First-principles data

Compound & Space group & Method & Remark & Heat of formation [eV per atom] \\
\hline
Ge1 Mo3 Nb3 Pb1 & R3 & GGA-PBEsol & - & -0.07 \\
YScAu2Sn2 & P3m1 & r²SCAN & - & -0.85 \\
Nb2 Se4 Te2 Zr1 & P-3m1 & LDA & doubtful: it includes the strain energy of another functional's geometry & -0.87 \\
ordered CdSn$_{0.5}$Ge$_{0.5}$PAs & C2 & r²SCAN & - & -0.17 \\
Tl3PoF & Pm-3m & LDA & - & -0.86 \\
La3 Mg4 Sr1 & P4/mmm & PET-OMat-S (machine-learned potential) & - & -0.08 \\
O6 Sb2 Te1 & Cmce & MACE-MPA-0+D3(BJ) (machine-learned potential) & - & -1.37 \\
C5 Ta1 Ti3 W1 & R3m & GGA-PBEsol & - & -0.74 \\